{"formula": "Y3PtZn3Si2", "sg": "P-62m", "case": "(10-10) surface, 11.7 Å film", "xc": "GGA-PBEsol", "workfunction [eV]": 3.05}
{"formula": "monoclinic WSnS4", "sg": "Cm", "case": "two-dimensional structure, 2-layer", "xc": "r2SCAN+rVV10", "workfunction [eV]": 6.06}